The (11-20) surface plane of Cu3Pt [R-3m] (4.0 Å film) was studied in DFT (r2SCAN), where its density of states within about 0.2 eV of the Fermi level equals 0.697 states/eV per atom. Within optPBE-vdW, Co2PtPdSi2 [P4mm] is found to have a density of states within about 0.4 eV of the Fermi level of 0.889 states/eV per atom. O2Ru [C2/m] was studied in PBEsol+DMFT, where its largest lasting moment of a d shell in the paramagnet equals 0.649 μB, its largest instantaneous moment of a d shell equals 1.722 μB and its mass enhancement of the quasiparticles equals 1.604. N3Nb2Ti [P-6m2] was studied in DFT (PBEsol), where its elastic constant C33 equals 800.0 GPa, its elastic constant C44 equals 168.7 GPa, its Poisson's ratio (Hill average) equals 0.237, its longitudinal speed of sound in a polycrystal equals 8.859 km/s, its transverse speed of sound in a polycrystal equals 5.203 km/s and its elastic Debye temperature equals 789.6 K. Within MACE-MPA-0 (machine-learned potential), O4SrTe [P2/c] is found to have a shear modulus (Hill average) of 33.48 GPa, a Young's modulus (Hill average) of 88.81 GPa, a Poisson's ratio (Hill average) of 0.326, a longitudinal speed of sound in a polycrystal of 5.043 km/s, a transverse speed of sound in a polycrystal of 2.560 km/s and an elastic Debye temperature of 345.4 K. The (110) surface plane of Ag5Zr3 [P4/mmm] (4.7 Å film) was studied in DFT (r2SCAN), where its work function equals 4.1 eV. Within DFT (r2SCAN), C2HfSi [P-4m2] is found to have a lattice constant a of 3.299 Å and a lattice constant c of 4.800 Å. Within DFT (r2SCAN), a film with its surfaces parallel to the (110) planes of Al3CuFe2 (about 8 Å thick, with Ag for the outermost Cu) is found to have a net moment of 0.8 μB per atom. Within optB88-vdW, Pd3Se2Te2 [Cm] is found to have a density of states within about 0.4 eV of the Fermi level of 0.437 states/eV per atom. The P(Si) defect (site 7 of 7) in GeSi13 [Cm] (1 in 65) was studied in hybrid DFT (HSE06), where its computed widest gap near the Fermi level equals 1.026 eV and its computed gap between filled and empty levels equals 0.000 eV. Ti5MnPt6 [Immm] was studied in DFT (PBEsol), where its energy of formation equals -0.9 eV per atom. Within DFT (r2SCAN), the (010) surface of K2PbSeTe [P21/m] (13.5 Å film) is found to have an electron affinity of 2.6 eV. The neutral V(Cs) defect in Au2CsK3Sb2 [Pm] (32-atom cell) was studied in r²SCAN+rVV10, where its net spin moment of the cell equals 1 μB and its largest spin moment on one atom equals 0.074 μB. Within mBEEF, Hf2RuTa [P4/mmm] is found to have a density of states within about 0.4 eV of the Fermi level of 0.857 states/eV per atom. The Ge(Al) defect in AlRh3 [I4/mmm] (1 in 8) was studied in DFT (r2SCAN), where its substitution energy equals 1.1 eV. Within SOGGA, AlFeMnW [F-43m] (remark: doubtful: it includes the strain energy of another functional's geometry) is found to have an energy of formation of -0.3 eV per atom.